DFT results

free-standing (001) slab of polar orthorhombic (Pca21) Hf₀.₅Zr₀.₅O₂ with 6 cation layers, polar axis c, Hf and Zr in alternate planes, 1×2 cell, with 2 × (OH⁻ added on the positive face and H⁺ added on the negative face), doped with 1 La for Hf and 1 interstitial H per 53 Å² cell, dopants in the outermost cation layer at the polarization's positive face | r2SCAN on r2SCAN+rVV10 geometries (remark: the same calculation in r2SCAN+rVV10 missed its lab check; includes a lasting rearrangement of the host with the dopants in the middle) | segregation energy from the film's middle (negative if favorable) -1.956 eV per La